First-principles data

formula  space group  system  method  remark  result
hydroxylated α-cristobalite SiO2(101) (single silanols, 4.9 OH/nm²)  -  band of the torsion of OH bonded to Si (one mode per cell) at the reacting site after the step O-HfCl3* + MeNH2 → O-HfCl2(NHMe)* + HCl (earlier: HfCl4 binds at O-H and loses Cl as HCl), cell covering 1.6 square nanometres  rev-vdW-DF2  such values missed their lab check in r2SCAN+rVV10; the product may have lower forms  harmonic wavenumber 844 cm-1
polar orthorhombic HfO2  Pca2_1  Ta_Hf-H_i pair, charge -1, C1 symmetry, local vibrational mode: the 2nd highest of 3  RPBE at r²SCAN's lattice  -  harmonic wavenumber 1428 cm-1
bare Mo(110) surface  -  band of the in-plane vibration of H bonded to three Mo (the 2nd highest in wavenumber of 3 such; 3 modes per cell) at the reacting site after the step SiH2* → SiH* + H* (earlier: SiH4 dissociates at its bond to H, then the fragment gives H to the face), cell covering 1.1 square nanometres  PBEsol  such values missed their lab check in r2SCAN+rVV10; the product may have lower forms  harmonic wavenumber (intensity-weighted mean) 846 cm-1
α-quartz GeO2  P3_121  V_Ge-H_i pair, charge -3, C1 symmetry, local vibrational mode: the highest of 3, mainly a stretch of O-H  HSE06 at r²SCAN's lattice  rough, as the stretch pulls hard on its neighbours  harmonic wavenumber (72-site cell, one k-point) 2274 cm-1